Calculations on polar Pca2₁ HfO2 with cation-site fractions of 9.38% Y and 9.38% V (stress-free, one quasi-random Hf26Y3V3O64 cell, single domain, axis 1 the long one and 3 along the polarization as counted from fluorite) with DFT-HSE06 (remark: not checked against measurements; the polar phase is strongly distorted) yield a piezoelectric constant d33,f of a clamped film (along c) of -14.33 pm/V.
Calculations on TaN (P-62m) (ε-phase structure, in shear on (01-10) along [0001], other stresses relaxed) with DFT-r2SCAN yield a strain energy (at 1.4% shear strain) of 1.4 meV/atom, a strain energy (at 3.5% shear strain) of 8.8 meV/atom, a strain energy (at 7% shear strain) of 34.7 meV/atom, a strain energy (at 10.5% shear strain) of 76.4 meV/atom, a strain energy (at 14% shear strain) of 131.6 meV/atom and a strain energy (at 17.5% shear strain) of 197.7 meV/atom.
Calculations on the band of the Si-O stretch of O bonded to Al and Si (mixed with the Al-O stretch of O bonded to Al and Si; one mode per cell) at the reacting site after the step O-SiMe3* + Al2Me6 → O-Al2Me5* + SiMe4 (earlier: SiMe3(NMe2) binds at O-H and loses NMe2 as HNMe2) on Q³ α-cristobalite SiO2(101) surface (4.9 SiOH nm⁻²) (1.6 nm² cell) with DFT-PBEsol (remark: such values missed their lab check in r2SCAN+rVV10; the product may have lower forms) yield a harmonic wavenumber of 1071 cm-1.
With r²SCAN+rVV10, we obtain for Sr-doped polar orthorhombic Hf0.5Zr0.5O2 (Pca2₁) with Sr on 3.12% of cation sites and charge-compensating vacancies on 1.56% of O sites ((111) film at -1% biaxial strain, one quasi-random Zr16Hf15SrO63 cell, lowest unconstrained path found for polarization reversal in 32 formula units) a volume per cation site (at the transition state) of 33.69 Å³ and a calculated band gap (at the transition state) of 4.14 eV.